Compound & Space group & Functional & Result \\
\hline
lanthanum scandium iridium silicide (La$_{2}$ScIr$_{4}$Si$_{3}$) & P$\bar{4}$m2 & DFT-r2SCAN & field gradient Vzz (La) 8.08 ×10²¹ V/m²; field gradient's asymmetry (La) 0.93; quadrupole coupling size (La) 40.2 MHz; highest NQR line (La) 7.82 MHz; field gradient Vzz (Sc) 2.34 ×10²¹ V/m²; field gradient's asymmetry (Sc) 0.00 \\
intermetallic Cu$_{2}$Zn & I4$_{1}$/amd & DFT-r2SCAN & field gradient Vzz (Zn) -0.89 ×10²¹ V/m²; field gradient's asymmetry (Zn) 0.12; quadrupole coupling size (Zn) 2.62 MHz; highest NQR line (Zn) 0.785 MHz \\
intermetallic BaMg$_{4}$Sn$_{3}$ & P4/mmm & DFT-r2SCAN & field gradient Vzz (Ba) 4.87 ×10²¹ V/m²; field gradient's asymmetry (Ba) 0.00; quadrupole coupling size (Ba) 27.8 MHz; highest NQR line (Ba) 13.9 MHz; field gradient Vzz (Mg) 0.25 ×10²¹ V/m²; field gradient's asymmetry (Mg) 0.09 \\
magnesium titanium oxide (MgTi$_{8}$O$_{16}$) & P1 & r2SCAN+U & field gradient Vzz (Mg) -2.09 ×10²¹ V/m²; field gradient's asymmetry (Mg) 0.67; quadrupole coupling size (Mg) 10.0 MHz; highest NQR line (Mg) 2.80 MHz \\
zeta-Cu$_{10}$Sb$_{3}$ & - & DFT-r2SCAN & field gradient Vzz (Sb) 4.49 ×10²¹ V/m²; field gradient's asymmetry (Sb) 0.80; quadrupole coupling size (Sb) 59.0 MHz; highest NQR line (Sb) 16.1 MHz \\
barium magnesium bismuth antimonide (BaMgBiSb) & I4/mmm & r2SCAN+rVV10 & field gradient Vzz (Ba) -0.23 ×10²¹ V/m²; field gradient's asymmetry (Ba) 0.00; quadrupole coupling size (Ba) 1.34 MHz; highest NQR line (Ba) 0.669 MHz; field gradient Vzz (Mg) 0.00 ×10²¹ V/m²; field gradient Vzz (Bi) 13.0 ×10²¹ V/m² \\
strontium lanthanum nitride (SrLaN$_{2}$) & C2/m & DFT-r2SCAN & field gradient Vzz (Sr) 2.65 ×10²¹ V/m²; field gradient's asymmetry (Sr) 0.60; quadrupole coupling size (Sr) 19.5 MHz; highest NQR line (Sr) 3.16 MHz; field gradient Vzz (La) -24.3 ×10²¹ V/m²; field gradient's asymmetry (La) 0.31 \\
intermetallic Sc$_{5}$MgGa$_{4}$ & P4/mmm & DFT-r2SCAN & field gradient Vzz (Mg) 1.20 ×10²¹ V/m²; field gradient's asymmetry (Mg) 0.00; quadrupole coupling size (Mg) 5.76 MHz; highest NQR line (Mg) 1.73 MHz \\
CaCu8Sb4 & I4/m & DFT-r2SCAN & field gradient Vzz (Ca) -1.03 ×10²¹ V/m²; field gradient's asymmetry (Ca) 0.00; quadrupole coupling size (Ca) 1.02 MHz; highest NQR line (Ca) 0.218 MHz; field gradient Vzz (Sb) -5.67 ×10²¹ V/m²; field gradient's asymmetry (Sb) 0.18 \\
intermetallic Ca$_{3}$CuAl$_{3}$ & C2/m & DFT-r2SCAN & field gradient Vzz (Cu) -1.94 ×10²¹ V/m²; field gradient's asymmetry (Cu) 0.11; quadrupole coupling size (Cu) 10.3 MHz; highest NQR line (Cu) 5.17 MHz \\
lanthanum cobalt silver nitride (La$_{6}$CoAg$_{2}$N) & P2$_{1}$/c & DFT-r2SCAN & field gradient Vzz (Co) 4.66 ×10²¹ V/m²; field gradient's asymmetry (Co) 0.89; quadrupole coupling size (Co) 47.3 MHz; highest NQR line (Co) 9.28 MHz; field gradient Vzz (Ag) -5.67 ×10²¹ V/m²; field gradient's asymmetry (Ag) 0.84 \\
intermetallic MgPd$_{9}$Bi$_{2}$ & P4/mmm & DFT-r2SCAN & field gradient Vzz (Mg) 0.21 ×10²¹ V/m²; field gradient's asymmetry (Mg) 0.00; quadrupole coupling size (Mg) 0.998 MHz; highest NQR line (Mg) 0.299 MHz; field gradient Vzz (Bi) 3.58 ×10²¹ V/m²; field gradient's asymmetry (Bi) 0.00 \\
CrTa$_{2}$SeS$_{5}$ & Cm & r2SCAN+rVV10 & field gradient Vzz (Cr) 0.54 ×10²¹ V/m²; field gradient's asymmetry (Cr) 0.32; quadrupole coupling size (Cr) 1.95 MHz; highest NQR line (Cr) 0.994 MHz; field gradient Vzz (Ta) -22.9 ×10²¹ V/m²; field gradient's asymmetry (Ta) 0.17 \\
K4Ac3BiO8 & R-3m & DFT-r2SCAN & field gradient Vzz (Bi) 0.52 ×10²¹ V/m²; field gradient's asymmetry (Bi) 0.00; quadrupole coupling size (Bi) 5.35 MHz; highest NQR line (Bi) 0.891 MHz; field gradient Vzz (Ac) 44.5 ×10²¹ V/m²; field gradient's asymmetry (Ac) 0.25 \\
Rb2NaInO3 & Cmme & DFT-r2SCAN & field gradient Vzz (Na) -1.32 ×10²¹ V/m²; field gradient's asymmetry (Na) 0.27; quadrupole coupling size (Na) 3.33 MHz; highest NQR line (Na) 1.69 MHz; field gradient Vzz (In) -11.5 ×10²¹ V/m²; field gradient's asymmetry (In) 0.43 \\
Sr$_{2}$(O$_{2}$)F$_{2}$ & C2/m & DFT-r2SCAN & field gradient Vzz (Sr) 3.38 ×10²¹ V/m²; field gradient's asymmetry (Sr) 0.39; quadrupole coupling size (Sr) 24.9 MHz; highest NQR line (Sr) 4.10 MHz; field gradient Vzz (O) 30.2 ×10²¹ V/m²; field gradient's asymmetry (O) 0.07 \\
intermetallic Y$_{2}$InSn & P4/mmm & DFT-r2SCAN & field gradient Vzz (Sn) -16.8 ×10²¹ V/m²; field gradient's asymmetry (Sn) 0.00 \\
cesium calcium vanadium oxide (Cs$_{3}$CaV$_{2}$O$_{8}$) & C2/m & DFT-r2SCAN & field gradient Vzz (Ca) 0.53 ×10²¹ V/m²; field gradient's asymmetry (Ca) 0.38; quadrupole coupling size (Ca) 0.523 MHz; highest NQR line (Ca) 0.110 MHz; field gradient Vzz (V) -0.82 ×10²¹ V/m²; field gradient's asymmetry (V) 0.44 \\
Ta$_{4}$GaC$_{2}$As & P$\bar{6}$m2 & DFT-r2SCAN & field gradient Vzz (As) -1.01 ×10²¹ V/m²; field gradient's asymmetry (As) 0.00; quadrupole coupling size (As) 7.62 MHz; highest NQR line (As) 3.81 MHz \\
intermetallic V$_{3}$Mo$_{2}$Al & P4/mmm & DFT-r2SCAN & field gradient Vzz (Mo) -0.32 ×10²¹ V/m²; field gradient's asymmetry (Mo) 0.00; quadrupole coupling size (Mo) 0.172 MHz; highest NQR line (Mo) 0.052 MHz; field gradient Vzz (Al) -1.68 ×10²¹ V/m²; field gradient's asymmetry (Al) 0.00 \\
intermetallic CaNi$_{6}$Cu$_{6}$ & Immm & DFT-r2SCAN & field gradient Vzz (Ca) -0.21 ×10²¹ V/m²; field gradient's asymmetry (Ca) 0.00; quadrupole coupling size (Ca) 0.208 MHz; highest NQR line (Ca) 0.045 MHz \\
palladium(II) fluoride & P2$_{1}$/c & r2SCAN+rVV10 & field gradient Vzz (F) -14.4 ×10²¹ V/m²; field gradient's asymmetry (F) 0.93 \\
lanthanum indium telluride (LaInTe$_{2}$) & R3m & r2SCAN+rVV10 & field gradient Vzz (La) 1.00 ×10²¹ V/m²; field gradient's asymmetry (La) 0.00; quadrupole coupling size (La) 4.97 MHz; highest NQR line (La) 1.06 MHz; field gradient Vzz (In) -2.72 ×10²¹ V/m²; field gradient's asymmetry (In) 0.00 \\
BaMg2IrZn & P4/mmm & DFT-r2SCAN & field gradient Vzz (Ba) 0.76 ×10²¹ V/m²; field gradient's asymmetry (Ba) 0.00; quadrupole coupling size (Ba) 4.34 MHz; highest NQR line (Ba) 2.17 MHz; field gradient Vzz (Mg) -4.37 ×10²¹ V/m²; field gradient's asymmetry (Mg) 0.13 \\
ordered SrMg$_{0.5}$Zn$_{1.5}$ & Fmmm & DFT-r2SCAN & field gradient Vzz (Mg) 1.80 ×10²¹ V/m²; field gradient's asymmetry (Mg) 0.05; quadrupole coupling size (Mg) 8.68 MHz; highest NQR line (Mg) 2.60 MHz \\
intermetallic Y$_{3}$Rh & Pnma & DFT-r2SCAN & field gradient Vzz (Rh) 10.2 ×10²¹ V/m²; field gradient's asymmetry (Rh) 0.49 \\
titanium molybdenum nitride (Ti$_{3}$MoN$_{4}$) & Pm$\bar{3}$m & DFT-r2SCAN & field gradient Vzz (Ti) -1.07 ×10²¹ V/m²; field gradient's asymmetry (Ti) 0.00; quadrupole coupling size (Ti) 6.41 MHz; highest NQR line (Ti) 1.37 MHz; field gradient Vzz (Mo) 0.00 ×10²¹ V/m² \\
Zr2Zn16Al & R3m & DFT-r2SCAN & field gradient Vzz (Al) -2.09 ×10²¹ V/m²; field gradient's asymmetry (Al) 0.00; quadrupole coupling size (Al) 7.41 MHz; highest NQR line (Al) 2.22 MHz \\
intermetallic Mg$_{2}$Au$_{8}$In & Immm & DFT-r2SCAN & field gradient Vzz (Mg) -1.36 ×10²¹ V/m²; field gradient's asymmetry (Mg) 0.32; quadrupole coupling size (Mg) 6.55 MHz; highest NQR line (Mg) 1.93 MHz; field gradient Vzz (In) 13.2 ×10²¹ V/m²; field gradient's asymmetry (In) 0.24 \\
C$_{8}$H$_{4}$Cu$_{3}$IN$_{8}$ & C2/m & r2SCAN+rVV10 & field gradient Vzz (I) -11.6 ×10²¹ V/m²; field gradient's asymmetry (I) 0.35; quadrupole coupling size (I) 194 MHz; highest NQR line (I) 56.8 MHz \\
Ba2MnP2 & Ibam & r2SCAN+rVV10 & field gradient Vzz (Ba) -5.46 ×10²¹ V/m²; field gradient's asymmetry (Ba) 0.11; quadrupole coupling size (Ba) 31.1 MHz; highest NQR line (Ba) 15.6 MHz; field gradient Vzz (Mn) -1.16 ×10²¹ V/m²; field gradient's asymmetry (Mn) 0.32 \\
Li$_{4}$CoSiO$_{6}$ & C2 & r2SCAN+U & field gradient Vzz (Co) -17.1 ×10²¹ V/m²; field gradient's asymmetry (Co) 0.20; quadrupole coupling size (Co) 174 MHz; highest NQR line (Co) 37.1 MHz; field gradient Vzz (Si) 0.69 ×10²¹ V/m²; field gradient's asymmetry (Si) 0.05 \\